Calculated properties

cubic O6 Sb1 Sr2 Ta1 (space group Fm$\bar{3}$m, #225) (at 6 GPa) was studied in LAK, where its enthalpy relative to the R$\bar{3}$ phase equals 98.13 meV atom⁻¹.